DFT results

At the DFT (PBE) level, In3Ga2Te3Se2 (space group #12) shows a minimum nearest-neighbour distance of 2.845 Å. At the DFT (PBEsol) level, ordered Pt2Ge0.5Si0.5 (space group #12) shows a minimum nearest-neighbour distance of 2.443 Å. According to DFT (PBEsol), ordered Ge0.5Si0.5O2 (space group #4) has a minimum nearest-neighbour distance of 1.619 Å. At the DFT (PBE) level, IrCoGeSi (space group #4) shows a minimum nearest-neighbour distance of 2.374 Å. According to DFT (PBEsol), OsSbS (space group #14) has a minimum nearest-neighbour distance of 2.329 Å. According to r2SCAN meta-GGA, PtCu2 (space group #11) has a minimum nearest-neighbour distance of 2.549 Å. At the DFT (PBE) level, La2ScInO6 (space group #14) shows a minimum nearest-neighbour distance of 2.122 Å. According to DFT (PBEsol), brannerite-type CdV2O6 (space group #12) has a minimum nearest-neighbour distance of 1.681 Å. At the DFT (PBEsol) level, Bi2Sb2SeTe5 (space group Cm) shows a minimum nearest-neighbour distance of 2.843 Å. At the DFT (PBEsol) level, ordered Na0.5Li0.5S (space group #12) shows a minimum nearest-neighbour distance of 2.123 Å. According to DFT (PBE), SnGeSTe (space group #8) has a minimum nearest-neighbour distance of 2.563 Å. At the DFT (PBEsol) level, MgSnO2 (space group #11) shows a minimum nearest-neighbour distance of 1.993 Å. At the DFT (PBEsol) level, Ag2Cu3Al5 (space group #12) shows a minimum nearest-neighbour distance of 2.418 Å. According to DFT (PBEsol), RuNiGe2 (space group #11) has a minimum nearest-neighbour distance of 2.370 Å. At the DFT (PBEsol) level, Ba2Ni5Ge4 (space group C2/m) shows a minimum nearest-neighbour distance of 2.271 Å. According to DFT (PBEsol), BaLa2HfO6 (space group #14) has a minimum nearest-neighbour distance of 2.055 Å.